Simulation summary

- RbScTe2 [R-3m], (11-20) surface, 8.5 Å film: TASK theoretical band gap 2.1 eV